DFT results

amorphous In-Zn-O with In:Zn = 5:1, O atom (bonded to 4 In; 2.95 Å from the defect) at an O vacancy holding one H (charge +1; as H on metal; the missing O was bonded to 3 In; nearest metals In at 2.0 Å, In at 2.3 Å, In at 2.3 Å, Zn at 3.0 Å and In at 3.4 Å) by DFT-r2SCAN (remark: not checked against measurements; a learned potential made the glass; without the cell's charged background, about 0.2 eV higher per unit of positive charge; with the core hole its sign may differ) → initial-state O 1s binding-energy shift (relative to its element's mean in the defect-free film) 0.68 eV, initial-state O 1s binding-energy shift (relative to the same atom without the defect) 0.20 eV
amorphous In-Zn-O with In:Zn = 1:3, O atom (bonded to 1 In and 3 Zn; 2.51 Å from the defect) at an O vacancy with one H 4.1 Å away (charge -1; as H on metal; the missing O was bonded to 1 In and 3 Zn; the metals nearest to the vacant site are In at 1.4 Å, Zn at 1.8 Å, Zn at 2.1 Å, Zn at 2.7 Å and Zn at 3.3 Å) by DFT-r2SCAN (remark: not checked against measurements; a learned potential made the glass; it may ionize in a larger cell; metals trap two of the electrons, and in HSE06 such forms are almost never as stable as charge +1; without the cell's charged background, about 0.2 eV higher per unit of positive charge; with the core hole its sign may differ) → initial-state O 1s binding-energy shift (relative to its element's mean in the defect-free film) -0.18 eV, initial-state O 1s binding-energy shift (relative to the same atom without the defect) -0.48 eV
amorphous Ga-Zn-O with Ga:Zn = 1:1, O atom (bonded to 1 Ga and 2 Zn; 2.83 Å from the defect) at interstitial H (charge -1; as H on metal; nearest metals Zn at 1.6 Å, Zn at 1.8 Å, Ga at 3.1 Å, Ga at 3.1 Å and Zn at 3.3 Å) by DFT-r2SCAN (remark: not checked against measurements; a learned potential made the glass; usually not the lowest form at this charge; without the cell's charged background, about 0.2 eV higher per unit of positive charge; with the core hole its sign may differ) → initial-state O 1s binding-energy shift (relative to its element's mean in the defect-free film) -0.73 eV, initial-state O 1s binding-energy shift (relative to the same atom without the defect) -0.17 eV
a-In–Ga–Zn–O with cation ratio In:Ga:Zn = 1:2:1, O atom (bonded to 1 In and 2 Ga; to 2 In and 2 Ga without the defect; 3.71 Å from the defect) at interstitial H (charge -1; as a hydroxyl; nearest metals Ga at 2.4 Å, Ga at 2.4 Å, In at 2.8 Å, Ga at 2.9 Å and Ga at 3.0 Å) by DFT-r2SCAN (remark: not checked against measurements; a learned potential made the glass; it may ionize in a larger cell; metals trap two of the electrons, and in HSE06 such forms are almost never as stable as charge +1; includes a lasting rearrangement of the glass; without the cell's charged background, about 0.2 eV higher per unit of positive charge; with the core hole its sign may differ) → initial-state O 1s binding-energy shift (relative to its element's mean in the defect-free film) 0.34 eV, initial-state O 1s binding-energy shift (relative to the same atom without the defect) -0.33 eV
amorphous In-Ga oxide (In:Ga = 1:5), O atom (bonded to 1 In and 2 Ga; 3.10 Å from the defect) at an O vacancy (charge 0; the missing O was bonded to 3 Ga; nearest metals Ga at 1.7 Å, Ga at 2.2 Å, Ga at 2.2 Å, Ga at 3.4 Å and Ga at 3.5 Å) by DFT-r2SCAN (remark: not checked against measurements; a learned potential made the glass; includes a lasting rearrangement of the glass; with the core hole its sign may differ) → initial-state O 1s binding-energy shift (relative to its element's mean in the defect-free film) -0.50 eV, initial-state O 1s binding-energy shift (relative to the same atom without the defect) 0.09 eV
amorphous Ga-Zn oxide (Ga:Zn = 2:1), O atom (bonded to 3 Ga; 2.94 Å from the defect) at an O vacancy holding two H (charge +2; as one H on metal and a hydroxyl; the missing O was bonded to 2 Ga and 2 Zn; nearest metals Ga at 1.9 Å, Zn at 1.9 Å, Ga at 2.4 Å, Zn at 2.5 Å and Zn at 3.3 Å) by DFT-r2SCAN (remark: not checked against measurements; a learned potential made the glass; without the cell's charged background, about 0.2 eV higher per unit of positive charge; with the core hole its sign may differ) → initial-state O 1s binding-energy shift (relative to its element's mean in the defect-free film) 0.54 eV, initial-state O 1s binding-energy shift (relative to the same atom without the defect) 0.07 eV
a-In–Ga–Zn–O with cation ratio In:Ga:Zn = 2:3:1, O atom (bonded to 2 In and 1 Ga; 3.62 Å from the defect) at interstitial H (charge +1; as a hydroxyl; nearest metals Ga at 2.3 Å, Ga at 2.6 Å, In at 2.6 Å, In at 3.0 Å and Ga at 3.0 Å) by DFT-r2SCAN (remark: not checked against measurements; a learned potential made the glass; without the cell's charged background, about 0.2 eV higher per unit of positive charge; with the core hole its sign may differ) → initial-state O 1s binding-energy shift (relative to its element's mean in the defect-free film) 0.15 eV, initial-state O 1s binding-energy shift (relative to the same atom without the defect) 0.54 eV
amorphous In-Zn-O with In:Zn = 1:1, O atom (bonded to 2 In and 2 Zn; 3.82 Å from the defect) at an O vacancy with one H 2.0 Å away (charge -1; as H on metal; the missing O was bonded to 3 In and 1 Zn; the metals nearest to the vacant site are Zn at 1.5 Å, In at 2.0 Å, In at 2.3 Å, In at 2.8 Å and In at 3.0 Å) by DFT-r2SCAN (remark: not checked against measurements; a learned potential made the glass; it may ionize in a larger cell; metals trap two of the electrons, and in HSE06 such forms are almost never as stable as charge +1; without the cell's charged background, about 0.2 eV higher per unit of positive charge; with the core hole its sign may differ) → initial-state O 1s binding-energy shift (relative to its element's mean in the defect-free film) 0.22 eV, initial-state O 1s binding-energy shift (relative to the same atom without the defect) -0.07 eV
amorphous In-Ga-Zn oxide (In:Ga:Zn = 1:4:1), O atom (bonded to 1 Ga and 2 Zn; 2.66 Å from the defect) at an O vacancy holding one H (charge -1; as H on metal; the missing O was bonded to 2 Ga and 1 Zn; nearest metals Ga at 1.5 Å, Ga at 1.5 Å, Zn at 2.1 Å, Zn at 3.5 Å and Zn at 3.6 Å) by DFT-r2SCAN (remark: not checked against measurements; a learned potential made the glass; metals trap two of the electrons, and in HSE06 such forms are almost never as stable as charge +1; without the cell's charged background, about 0.2 eV higher per unit of positive charge; with the core hole its sign may differ) → initial-state O 1s binding-energy shift (relative to its element's mean in the defect-free film) -0.77 eV, initial-state O 1s binding-energy shift (relative to the same atom without the defect) -0.12 eV
amorphous In-Zn oxide (In:Zn = 1:2), O atom (bonded to 1 In and 3 Zn; 4.00 Å from the defect) at interstitial H (charge +1; as a hydroxyl; nearest metals Zn at 2.3 Å, Zn at 2.4 Å, Zn at 2.5 Å, In at 2.6 Å and Zn at 2.7 Å) by DFT-r2SCAN (remark: not checked against measurements; a learned potential made the glass; includes a lasting rearrangement of the glass; without the cell's charged background, about 0.2 eV higher per unit of positive charge; with the core hole its sign may differ) → initial-state O 1s binding-energy shift (relative to its element's mean in the defect-free film) 0.52 eV, initial-state O 1s binding-energy shift (relative to the same atom without the defect) -0.13 eV
amorphous Ga-Zn-O with Ga:Zn = 5:1, O atom (bonded to 2 Ga and 1 Zn; 3.58 Å from the defect) at interstitial H (charge -1; as a hydroxyl; nearest metals Ga at 2.3 Å, Ga at 2.5 Å, Ga at 2.6 Å, Zn at 2.7 Å and Ga at 2.9 Å) by DFT-r2SCAN (remark: not checked against measurements; a learned potential made the glass; metals trap two of the electrons; without the cell's charged background, about 0.2 eV higher per unit of positive charge; with the core hole its sign may differ) → initial-state O 1s binding-energy shift (relative to its element's mean in the defect-free film) -0.30 eV, initial-state O 1s binding-energy shift (relative to the same atom without the defect) -0.34 eV
amorphous In-Ga-Zn oxide (In:Ga:Zn = 2:1:2), O atom (bonded to 2 In, 1 Ga and 1 Zn; to 2 In and 1 Ga without the defect; 3.68 Å from the defect) at interstitial H (charge -1; as a hydroxyl; nearest metals Ga at 2.3 Å, Zn at 2.4 Å, In at 2.9 Å, Zn at 3.1 Å and In at 3.3 Å) by DFT-r2SCAN (remark: not checked against measurements; a learned potential made the glass; the structure isn't a minimum in HSE06; metals trap two of the electrons, and in HSE06 such forms are almost never as stable as charge +1; includes a lasting rearrangement of the glass; without the cell's charged background, about 0.2 eV higher per unit of positive charge; with the core hole its sign may differ) → initial-state O 1s binding-energy shift (relative to its element's mean in the defect-free film) 0.08 eV, initial-state O 1s binding-energy shift (relative to the same atom without the defect) 0.24 eV
amorphous In-Zn-O with In:Zn = 2:1, O atom (bonded to 3 In; to 4 In without the defect; 2.76 Å from the defect) at an O vacancy holding one H (charge +1; as H on metal; the missing O was bonded to 3 In; nearest metals In at 1.7 Å, In at 2.0 Å, In at 3.3 Å, Zn at 3.5 Å and In at 3.6 Å) by DFT-r2SCAN (remark: not checked against measurements; a learned potential made the glass; includes a lasting rearrangement of the glass; without the cell's charged background, about 0.2 eV higher per unit of positive charge; with the core hole its sign may differ) → initial-state O 1s binding-energy shift (relative to its element's mean in the defect-free film) -0.57 eV, initial-state O 1s binding-energy shift (relative to the same atom without the defect) -0.35 eV